Formula  System  Method  Remark  Al Bader charge (ground state) [e]  Final-state Bader charge of Al, including the core-hole charge [e]
clean NiAl(110)  surface Al atom (bonded to 6 Ni and 2 Al, and to Cl of the adsorbate; 0.2 Å above the adsorbate-free surface's top heavy atom; one of 2 alike) beside intact adsorbed GaCl3, surface coverage 1.08 nm⁻²  r²SCAN on r²SCAN+rVV10 geometries  at best metastable, as a reacted form is lower  1.75  0.34
non-crystalline Al2O3 carrying 7.2 OH per nm² of surface  surface Al atom (bonded to 4 O, and to C of the adsorbate; 1.6 Å below the adsorbate-free surface's top heavy atom) beside intact adsorbed MgCp2, surface coverage 0.90 nm⁻²  r²SCAN on r²SCAN+rVV10 geometries  one small patch, and a learned potential made the glass; the surface is metastable, as it has a lower form; partly dissociated, with a bond stretched by over 18%; a bond of the surface opens  2.47  2.72
clean RuAl(110)  surface Al atom (bonded to 6 Ru and 4 Al, and to C of the adsorbate; level with the adsorbate-free surface's top heavy atom) beside reacted Pt(MeCp)Me3 (split into C8H12Pt (on Al and Ru), CH3 (on Al and Ru) and H (on Ru)), surface coverage 1.00 nm⁻²  r²SCAN on r²SCAN+rVV10 geometries  other products may be lower  1.96  0.60
clean AlN(10-10)  surface Al atom (bonded to 3 N, and to F of the adsorbate; 0.1 Å above the adsorbate-free surface's top heavy atom; Al-N 1.88 to 1.95 Å, Al-adsorbate F 1.66 Å; one of 2 alike) beside reacted WF6 (split into F4W (on Al and N) and 2 × F (on Al)), surface coverage 1.08 nm⁻²  r²SCAN on r²SCAN+rVV10 geometries  other products may be lower  2.44  2.78